DFT results

At the LAK on r2SCAN geometries level, a Zn atom (bonded to 4 O; 3.99 Å from the defect) at an O vacancy (charge 0; the missing O was bonded to 1 In, 1 Ga and 2 Zn; nearest metals Ga at 1.5 Å, Zn at 1.7 Å, In at 2.3 Å, Zn at 2.6 Å and Zn at 3.3 Å) in amorphous InGaZnO4 (remark: such values missed their lab check; a learned potential made the glass) shows a quadrupole coupling C_Q of ⁶⁷Zn of 18.0 MHz.